Compound & Symmetry & System & Functional & Remark & Result \\
\hline
Co2Ag2Ir3 & Cm & -0.8% biaxial strain in the (001) plane & SevenNet-0 (machine-learned potential) & doubtful: it relaxed to a cell whose proportions differ from the given one's by over 8% & energy relative to the unstrained cell 0.464 meV/atom; mean in-plane stress, positive in tension -0.639 GPa \\
trigonal Ga4Al4Se7S & No. 156 & +4.5% biaxial strain parallel to (0001) & rVV10 & - & energy relative to the unstrained cell 30.13 meV/atom; mean in-plane stress, positive in tension 3.892 GPa \\
monoclinic Ba2LaNbO6 & No. 12 & shear strain of +4.5% between the [010] and [100] directions & DFT (r2SCAN) & - & energy relative to the unstrained cell 3.402 meV/atom; shear stress 1.709 GPa \\
orthorhombic Hf2TiCrN4 & No. 25 & +1.6% biaxial strain parallel to (100) & SevenNet-l3i5 (machine-learned potential) & - & energy relative to the unstrained cell 6.042 meV/atom; mean in-plane stress, positive in tension 5.640 GPa \\
tetragonal WMn2Ge & No. 123 & +2.25% biaxial strain parallel to (001) & SevenNet-0 (machine-learned potential) & doubtful: it relaxed to a cell whose proportions differ from the given one's by over 8% & energy relative to the unstrained cell 5.692 meV/atom; mean in-plane stress, positive in tension 2.971 GPa \\
Bi2Sb2SeTe5 & Cm & +3% shear strain between [100] and [010] & PET-MAD-S 1.6+D3(BJ) (machine-learned potential) & - & energy relative to the unstrained cell 2.028 meV/atom; shear stress 0.659 GPa \\
triclinic C5H5NTe3 & No. 2 & +1.2% biaxial strain parallel to (001) & rVV10 & - & energy relative to the unstrained cell 0.406 meV/atom; mean in-plane stress, positive in tension 0.128 GPa \\
monoclinic Cu2B2S3Se & No. 7 & +1.5% strain applied along the [100] axis & PET-MAD-S 1.6 (machine-learned potential) & - & energy relative to the unstrained cell 1.518 meV/atom; uniaxial stress, positive in tension 2.275 GPa \\
orthorhombic V2IrRh & No. 65 & shear strain of +5.4% between the [100] and [001] directions & PET-MAD-S 1.6 (machine-learned potential) & - & energy relative to the unstrained cell 10.61 meV/atom; shear stress 4.670 GPa \\
orthorhombic Cd2Pb3Sn3S8 & No. 25 & +1% strain applied along the [100] axis & SevenNet-l3i5 (machine-learned potential) & - & energy relative to the unstrained cell 0.368 meV/atom; uniaxial stress, positive in tension 0.475 GPa \\
monoclinic BaSrLaTaO6 & No. 8 & +1.5% strain applied along the [001] axis & DFT-PBEsol & - & energy relative to the unstrained cell 1.744 meV/atom; uniaxial stress, positive in tension 2.543 GPa \\
monoclinic AuAgS4 & No. 13 & +2% biaxial strain parallel to (001) & DFT (r2SCAN) & - & energy relative to the unstrained cell 3.268 meV/atom; mean in-plane stress, positive in tension 1.286 GPa \\
monoclinic Hf2TiPd4P4 & No. 6 & [001] axis strained by -2.25%, remaining dimensions unchanged & GAM & - & energy relative to the unstrained cell 8.589 meV/atom; uniaxial stress, positive in tension -7.474 GPa \\
monoclinic Fe2Co5Ni5 & No. 12 & -1% biaxial strain parallel to (010) & EAM (force field) & - & energy relative to the unstrained cell 1.126 meV/atom; mean in-plane stress, positive in tension -1.724 GPa \\
orthorhombic Ca2Co2SiN & No. 71 & -1.5% biaxial strain parallel to (010) & MACE-MPA-0 (machine-learned potential) & - & energy relative to the unstrained cell 3.220 meV/atom; mean in-plane stress, positive in tension -2.172 GPa \\
monoclinic K2SrCd2Te4 & No. 12 & -0.8% biaxial strain parallel to (010) & DFT-PBEsol & - & energy relative to the unstrained cell 0.683 meV/atom; mean in-plane stress, positive in tension -0.314 GPa \\